Calculated properties

* C6H4Br2ClN (P21/c): r²SCAN+rVV10 energy separation between the two highest valence bands 0.00 eV